First-principles data

Compound, Case, Functional, Remark, Result
complex of one oxygen vacancy and 2 hydrogen atoms near the a-ZrO2/a-SiO2 interface, "0.3 Å deep in a-ZrO2, measured from interface 1", TASK, one site in one model; a metastable level in HSE06; the glass itself may hold the carrier; the same calculation in HSE06 missed its lab check, transition level above valence band of amorphous ZrO2 (+2/+1) 3.79 eV; transition level above valence band of amorphous ZrO2 (0/-1) 4.19 eV; transition level above valence band of amorphous ZrO2 (-1/-2) 4.02 eV
O_i near the a-ZrO2/a-Al2O3 interface, "in amorphous Al2O3, 1.5 Å from interface 1, coordinated by 1 Al and 3 Zr in charge state +2 and by 3 Al and 1 Zr in charge state -2", TASK, one site in one model; the glass itself may hold the carrier; the defect moves or rebonds away from this site; its depth differs with its charge; the same calculation in HSE06 missed its lab check, transition level above valence band of amorphous ZrO2 (+2/0) 0.15 eV